DFT-r2SCAN run on HfTiC2 (space group P4/mmm) finished: distance between the nearest hafnium and carbon atoms = 2.24 Å, distance between the nearest titanium and carbon atoms = 2.24 Å